Calculated properties

Task: estimate the DFT-PBEsol result for the N_i (q = 0) defect in trigonal VMnGaC in P-3m1, no. 164 (32 atoms per supercell).
Answer: density of states within about 0.4 eV of the Fermi level 0.617 states/eV per atom, spin polarisation near the Fermi level -5.75 % and largest spin moment on one atom 1.999 μB

Q: What does DFT (LDA) give for a (110) film of AgBSe2 (about 8 Å thick (on the ordered crystal's own axes), with Te for the outermost Se)?
A: The ionization potential is 5.22 eV.

Task: estimate the r2SCAN+rVV10 result for CaIrO3-type magnesium metasilicate.
Answer: calculated widest gap near the Fermi level 6.069 eV and calculated gap between filled and empty levels 6.069 eV
When MgSiO3 (enstatite, Pbca) is measured, the band gap is 8.8 eV (300 K, normal-incidence specular reflectance).

Q: What does vdW-DF2 give for the Al_Pt defect in A15 Nb3Pt in Pm-3n, no. 223 (1/8 substitution)?
A: The density of states within about 0.4 eV of the Fermi level is 1.013 states/eV per atom.

Task: estimate the rigid-ion Morse (force field) result for trigonal Ca2MgO3 in P-3m1, no. 164.
Answer: elastic constant C44 86.50 GPa, Poisson's ratio (Hill average) 0.290, longitudinal speed of sound in a polycrystal 7.899 km/s, transverse speed of sound in a polycrystal 4.293 km/s and elastic Debye temperature 618.8 K

Q: What does DFT-PBEsol give for tetragonal CaRuCoSi2 in I-4m2, no. 119?
A: The elastic constant C33 is 177.9 GPa, the elastic constant C44 is 73.33 GPa, the Poisson's ratio (Hill average) is 0.255, the longitudinal speed of sound in a polycrystal is 6.417 km/s, the transverse speed of sound in a polycrystal is 3.677 km/s and the elastic Debye temperature is 486.4 K.

Task: estimate the DFT-r2SCAN result for a tetragonal ZrBi(001) slab in P4/nmm, no. 129 (6.3 Å slab).
Answer: density of states within about 0.2 eV of the Fermi level 0.713 states/eV per atom

Task: estimate the DFT-PBEsol result for a neutral Mg-on-Ga antisite (8-fold site) in MgRu4FeGa2 in P4/mmm (32-atom cell) (remark: not the ground state).
Answer: density of states within about 0.4 eV of the Fermi level 0.845 states/eV per atom, spin polarisation near the Fermi level 7.91 %, net spin moment of the cell 8.885 μB and largest spin moment on one atom 2.324 μB

Task: estimate the DFT-r2SCAN result for a tetragonal PdCu8(100) slab in I4/mmm, no. 139 (11.5 Å slab) (remark: doubtful).
Answer: density of states within about 0.2 eV of the Fermi level 0.326 states/eV per atom

Task: estimate the PET-OMat-S (machine-learned potential) result for tetragonal Co3PdNi2 in P4/mmm, no. 123.
Answer: lowest optical phonon at the zone centre (negative if imaginary) 95.85 cm⁻¹

Q: What does DFT-HSE06 give for the Nb_Al (q = 0) defect (site 1 of 3) in trigonal Nb2MoAl3N6 in P3m1, no. 156 (48 atoms per supercell)?
A: The density of states within about 0.4 eV of the Fermi level is 0.264 states/eV per atom.

Q: What does DFT-r2SCAN give for Se substituting for O in KNaZnO2 in C2/c (5% Se)?
A: The calculated widest gap near the Fermi level is 2.317 eV and the calculated gap between filled and empty levels is 2.317 eV.

Task: estimate the DFT-PBEsol result for rhombohedral Nb2VB6 in R-3m, no. 166.
Answer: density of states within about 0.4 eV of the Fermi level 0.409 states/eV per atom and energy of mixing from VB2 and NbB2 in the P6/mmm structure 26.04 meV/atom

Q: What does BLYP give for a tetragonal Cs2Ga3(101) slab in I4/mmm, no. 139 (5.8 Å slab)?
A: The ionization potential is 0.68 eV.

Q: What does EAM (force field) give for orthorhombic TaAg6Pt2 in Immm, no. 71?
A: The shear modulus (Hill average) is 32.21 GPa, the Young's modulus (Hill average) is 89.36 GPa, the highest zone-centre vibration of the computed cell is 186.4 cm⁻¹, the Poisson's ratio (Hill average) is 0.387, the longitudinal speed of sound in a polycrystal is 3.558 km/s and the transverse speed of sound in a polycrystal is 1.526 km/s.

Task: estimate the DFT-r2SCAN result for a monoclinic Sc5HfN4(100) slab in C2/m, no. 12 (6.7 Å slab).
Answer: density of states within about 0.2 eV of the Fermi level 0.632 states/eV per atom

Q: What does DFT-r2SCAN give for an orthorhombic SrGeOSe2(100) slab in P212121, no. 19 (4.6 Å slab)?
A: The ionization potential is 5.73 eV.

Task: estimate the PET-OMat-S (machine-learned potential) result for tetragonal Ca3Zn2Ga in P4/mmm, no. 123.
Answer: energy of formation -0.32 eV per atom

Q: What does DFT-PBEsol give for RhPt9Ni2 in P4/mmm?
A: The density of states within about 0.4 eV of the Fermi level is 1.514 states/eV per atom, the spin polarisation near the Fermi level is -16.60 % and the largest spin moment on one atom is 0.694 μB.

Task: estimate the PET-OMat-S (machine-learned potential) result for a rhombohedral YScSe2(11-20) slab in R3m, no. 160 (5.7 Å slab).
Answer: surface energy 0.84 J/m²

Task: estimate the vdW-DF2 result for monoclinic HgZn5S3Se3 in Pm, no. 6.
Answer: calculated widest gap near the Fermi level 0.434 eV and calculated gap between filled and empty levels 0.434 eV

Task: estimate the DFT-PBEsol result for the (100) surface of HfZrCoSi2 in I-4m2 (3.8 Å film).
Answer: work function 3.70 eV

Task: estimate the vdW-DF2 result for a tetragonal Pd2Cu2InSn(100) slab in I4mm, no. 107 (3.8 Å slab) (remark: doubtful: it includes the strain energy of another functional's geometry).
Answer: surface energy 0.69 J/m²

Q: What does DFT-PBEsol give for a (110)-oriented film of RuCuZn2 (roughly 8 Å in thickness, outermost Cu sites occupied by Ni)?
A: The mean distance to the nearest neighbour is 2.502 Å, the height between the outermost atoms is 6.705 Å and the distance from a replaced site to the nearest atom of the rest of the film is 2.454 Å.